Simulation summary

H/4H-SiC(0001) at a coverage of one H on every surface Si site, etch step (*C)2Si(OH)2 + H2O(g) → (*C)Si(OH)3 + *CH (H2O breaking the Si-C back bond; once the site has reacted with 1 H2O), cell area 0.98 nm² by r2SCAN+rVV10 (remark: on the hexagonally stacked one of this polytype's two terraces) → Si-O distance at the transition state (a bond that the reaction forms) 1.76 Å, C-H distance at the transition state (a bond that the reaction forms) 2.14 Å, scissile O–H bond length in the transition structure 1.00 angstrom, scissile Si–C bond length in the transition structure 3.23 angstrom, ν_imag(TS) (lower bound) 433 1/cm
hydroxylated α-cristobalite SiO2(101) (single silanols, 4.9 OH/nm²), reaction O-SiH2Me* + H2O → O-SiHMe(OH)* + H2 (co-reactant's ligand exchange; following O-H* + SiH3Me → O-SiH2Me* + H2; the grafted Si is bonded to one O of the surface), cell area 1.63 nm² by r2SCAN+rVV10 → TS bond length of the new Si-O bond 1.78 angstrom, TS bond length of the new H-O bond 1.43 angstrom, H–H separation in the transition state (bond formed in the reaction) 1.04 angstrom, interatomic O-H distance at the TS for the shorter of two bonds that break 1.06 angstrom, interatomic O-H distance at the TS for the longer of two bonds that break 1.18 angstrom, TS bond length of the scissile Si-H bond 1.84 angstrom
amorphous Si2N2O with 1.7 NH2, 3.4 OH and 3.4 NH per nm², etch step (*N)(*O)2Si(OH) + H2O(g) → (*O)2Si(OH)2 + *NH (H2O breaking the Si-N back bond), at the Si that starts bonded to O at 1.62, O at 1.63, O at 1.63 and N at 1.71 Å, whose 1.71 Å bond breaks, 1.18 nm² cell by r2SCAN+rVV10 (remark: one patch of a glass that a learned potential made; one site of one small amorphous model; the surface is metastable, as it has a lower form) → Si-O distance at the transition state (a bond that the reaction forms) 2.13 Å, N-H distance at the transition state (a bond that the reaction forms) 1.24 Å, scissile O–H bond length in the transition structure 1.27 angstrom, scissile Si–N bond length in the transition structure 1.83 angstrom, ν_imag(TS) (lower bound) 1031 1/cm
Si(110) surface with each topmost Si atom bonded to one H atom, etch step (*Si)(*SiH)2SiH + H2O(g) + NH3(g) → (*Si)(*SiH)2Si(OH) + H2(g) + NH3(g) (H2O replacing H, with NH3 as the proton's relay), cell area 1.25 nm² by r2SCAN+rVV10 → Si-O distance at the transition state (a bond that the reaction forms) 1.75 Å, N-H distance at the transition state (a bond that the reaction forms) 1.04 Å, H-H distance at the transition state (a bond that the reaction forms) 1.29 Å, scissile O–H bond length in the transition structure 1.81 angstrom, scissile N–H bond length in the transition structure 1.11 angstrom, scissile Si–H bond length in the transition structure 1.62 angstrom